| Formula | System | Method | Remark | Initial-state O 1s binding-energy shift (relative to its element's mean in the defect-free film) [eV] | Initial-state O 1s binding-energy shift (relative to the same atom without the defect) [eV] |
|---|---|---|---|---|---|
| a-In–Ga–Zn–O with cation ratio In:Ga:Zn = 1:4:1 | O atom (bonded to 1 In and 2 Ga; 3.00 Å from the defect) at interstitial H (charge -1; as a hydroxyl; nearest metals Ga at 2.4 Å, Ga at 2.5 Å, Ga at 2.6 Å, Ga at 3.0 Å and In at 3.1 Å) | r²SCAN | not checked against measurements; a learned potential made the glass; metals trap two of the electrons, and in HSE06 such forms are almost never as stable as charge +1; without the cell's charged background, about 0.2 eV higher per unit of positive charge; with the core hole its sign may differ | -0.14 | 0.28 |
| amorphous InGaZnO4 | O atom (bonded to 1 In, 1 Ga and 1 Zn; 2.53 Å from the defect) at an O vacancy holding one H (charge -1; as H on metal; the missing O was bonded to 1 In, 1 Ga and 1 Zn; nearest metals Ga at 1.7 Å, Zn at 1.7 Å, In at 2.4 Å, Ga at 2.6 Å and In at 2.9 Å) | r²SCAN | not checked against measurements; a learned potential made the glass; it may ionize in a larger cell; metals trap two of the electrons, and in HSE06 such forms are almost never as stable as charge +1; without the cell's charged background, about 0.2 eV higher per unit of positive charge; with the core hole its sign may differ | 0.08 | -0.21 |
| a-In–Ga–Zn–O with cation ratio In:Ga:Zn = 3:1:1 | O atom (bonded to 2 In and 1 Ga; 2.77 Å from the defect) at an O vacancy holding two H (charge 0; as two H on metals; the missing O was bonded to 2 In and 1 Ga; nearest metals In at 1.8 Å, Ga at 2.0 Å, In at 2.9 Å, Zn at 3.1 Å and In at 3.3 Å) | r²SCAN | not checked against measurements; a learned potential made the glass; includes a lasting rearrangement of the glass; with the core hole its sign may differ | 0.25 | 0.16 |
| amorphous In-Ga-Zn oxide (In:Ga:Zn = 2:3:1) | O atom (bonded to 1 In and 2 Zn; 3.13 Å from the defect) at interstitial H (charge -1; as a hydroxyl; nearest metals Ga at 2.3 Å, In at 2.7 Å, In at 2.8 Å, In at 3.1 Å and Ga at 3.2 Å) | r²SCAN | not checked against measurements; a learned potential made the glass; it may ionize in a larger cell; metals trap two of the electrons, and in HSE06 such forms are almost never as stable as charge +1; without the cell's charged background, about 0.2 eV higher per unit of positive charge; with the core hole its sign may differ | -0.44 | -0.14 |